Computed values

Crystal  Space group  Case  Method  Remark  Net spin moment of the cell [μB]  Largest spin moment on one atom [μB]
RbSbO₂  #15  neutral copper interstitial defect, calculated in a cell of 32 atoms  LDA  -  1  0.379
hexagonal InGaO₃  -  rhenium-for-gallium substitution, 25% Re substitution  vdW-DF-cx  doubtful  0.367  0.269
Cs₂BrClF₂  #107  neutral cesium vacancy (site 1 of 2), calculated in a cell of 30 atoms  r²SCAN+D3(BJ)-ATM  -  1  0.080
ZrO2  Pca21  Ag substituting for Zr, 1 in 8  mTASK  -  0.999  0.475